When the (102) surface of Sn2Te3 [Pnma] is calculated with r²SCAN+rVV10, the work function Φ is 4.95 eV.
When the (112) face of Ni2 Sc1 Si2 [I4/mmm] (non-spin-polarized) is calculated with r2SCAN meta-GGA, the work function Φ is 4.61 eV.
When the (30-31) face of Ag5 Sr1 [P6/mmm] is calculated with r2SCAN meta-GGA, the work function Φ is 3.50 eV.
When the (101) surface of Nb4GaB [Cmcm] is calculated with r2SCAN meta-GGA, the work function Φ is 4.46 eV.
When the (210) face of Cr1 Si1 Zr1 [Pnma] is calculated with r2SCAN meta-GGA, the work function Φ is 4.34 eV.
We ran r2SCAN meta-GGA on the (110) face of Br3 La3 Si1 [I4_132] and found that its work function Φ is 2.68 eV.
When the (001) face of Nb1 Sb1 Si1 [P4/nmm] is calculated with DFT (PBEsol), the work function Φ is 4.73 eV.
When the (103) face of Bi1 O2 Sm2 [I4/mmm] is calculated with r²SCAN+rVV10, the work function Φ is 3.61 eV.
When the (112) face of Co1 Ga8 Sm2 [P4/mmm] (non-spin-polarized) is calculated with r2SCAN meta-GGA, the work function Φ is 3.93 eV.
When the (21-31) face of Ni2 Pt3 Sr1 [P6/mmm] is calculated with r2SCAN meta-GGA, the work function Φ is 4.13 eV.
We ran r2SCAN meta-GGA on the (0001) face of As3 Y4 [R-3m] and found that its work function Φ is 3.30 eV.
We ran r2SCAN meta-GGA on the (110) face of Co1 Rh1 V6 [Pm-3] and found that its work function Φ is 4.15 eV.
We ran r2SCAN meta-GGA on the (211) surface of AgAl2 [I4/mcm] and found that its work function Φ is 4.23 eV.
We ran r2SCAN meta-GGA on the (111) face of CsCl-type LuZn and found that its work function Φ is 3.43 eV.
We ran r2SCAN meta-GGA on the (211) face of CsCl-type YAl and found that its work function Φ is 3.12 eV.
When the (011) face of Ge4 Ni4 Zr3 [Immm] (non-spin-polarized) is calculated with r2SCAN meta-GGA, the work function Φ is 4.02 eV.